{"formula": "amorphous InGaZnO4 (cooled at 270 K/ps)", "case": "In atom (bonded to 6 O; 3.50 Å from the defect) at an O vacancy (charge 0; the missing O was bonded to 1 In, 2 Ga and 1 Zn; nearest metals Ga at 1.5 Å, Zn at 1.7 Å, Ga at 2.4 Å, In at 2.5 Å and In at 3.5 Å)", "xc": "LAK on r2SCAN geometries", "remark": "such values missed their lab check, which had only other elements; a learned potential made the glass", "quadrupole coupling C_Q of ¹¹⁵In [MHz]": 134}